DFT results

When Cs4I3Br in Im-3m (at 1.5 GPa) is calculated with PW91, the average volume per atom is 43.6 Å^3/atom.